{"formula": "La2Bi (1 0 0) surface", "sg": "I4/mmm", "case": "thickness t = 9.3 Å", "xc": "PET-OMAD-S (machine-learned potential)", "surface energy [J/m²]": 0.6}
{"formula": "Al6SbP2As3 (10-10) surface", "sg": "P31m", "case": "thickness t = 6.0 Å", "xc": "GGA-PBEsol", "mean distance to the nearest neighbour [Å]": 2.387, "distance between the film's outermost nuclei [Å]": 4.528, "shortest distance between two atoms [Å]": 2.300}
{"formula": "ordered Si0.25Ge0.75", "sg": "P-6m2", "case": "neutral germanium vacancy defect (v_Ge) (site 3 of 3), supercell of 32 atoms, under silicon-rich conditions", "xc": "optB88-vdW", "remark": "doubtful: it includes the strain energy of another functional's geometry", "formation energy [eV]": 1.5}
{"formula": "GeSi2", "sg": "P-3m1", "case": "phosphorus substituting for germanium (P_Ge), +1% (0001) biaxial strain ({111} of the parent cubic lattice), 1 out of 8 replaced", "xc": "GGA-PBEsol", "theoretical widest gap near the Fermi level [eV]": 0.213, "theoretical gap between filled and empty levels [eV]": 0.000}
{"formula": "2H-MoTe2", "case": "atomically thin sheet, 4L", "xc": "rev-vdW-DF2", "cleavage energy [J/m²]": 0.4}
{"formula": "CaFe2PAs (1 0 0) surface", "sg": "I4mm", "case": "thickness t = 5.7 Å", "xc": "GGA-PBE", "remark": "doubtful", "work function [eV]": 3.7}
{"formula": "Ba2CaMoO6", "sg": "I4/m", "case": "neutral Mo interstitial, 30-atom cell", "xc": "r²SCAN", "largest shift of a host atom [Å]": 0.827}
{"formula": "SrAl2Si2 (10-11) surface", "sg": "P-3m1", "case": "thickness t = 13.1 Å", "xc": "GGA-PBEsol", "remark": "doubtful: it includes the strain energy of another functional's geometry", "surface energy [J/m²]": 1.0}